Within r²SCAN, ScNiRuZn (space group Pmmm, no. 47) is found to have a spectral extent of optical hyperbolicity of 0.00 eV and an absorptive part ε_2 of the interband dielectric function averaged from 800 to 2500 nm of 27.

Within r²SCAN, SrPt₂AlGe (space group P4/nmm, no. 129) is found to have a spectral extent of optical hyperbolicity of 0.00 eV and an absorptive part ε_2 of the interband dielectric function averaged from 800 to 2500 nm of 35.

Within r²SCAN, CaMg₂Zn (space group Cmcm, no. 63) is found to have a spectral extent of optical hyperbolicity of 0.00 eV and an absorptive part ε_2 of the interband dielectric function averaged from 800 to 2500 nm of 36.

TaNbB₃ (space group Cmcm, no. 63) was studied in r²SCAN, where its spectral extent of optical hyperbolicity equals 0.00 eV and its absorptive part ε_2 of the interband dielectric function averaged from 800 to 2500 nm equals 45.

Within r²SCAN, Cr₄ZnGeC₂ (space group P6̄m2, no. 187) is found to have a spectral extent of optical hyperbolicity of 0.00 eV and an absorptive part ε_2 of the interband dielectric function averaged from 800 to 2500 nm of 36.

Sc₄TaRh₅ (space group P4/mmm, no. 123) was studied in r²SCAN, where its spectral extent of optical hyperbolicity equals 0.00 eV and its absorptive part ε_2 of the interband dielectric function averaged from 800 to 2500 nm equals 39.

Mn2CrGa (space group P4/mmm) was studied in r²SCAN, where its spectral extent of optical hyperbolicity equals 0.00 eV and its absorptive part ε_2 of the interband dielectric function averaged from 800 to 2500 nm equals 31.

TiNb₂Zn (space group P4mm, no. 99) was studied in r²SCAN, where its spectral extent of optical hyperbolicity equals 0.00 eV and its absorptive part ε_2 of the interband dielectric function averaged from 800 to 2500 nm equals 48.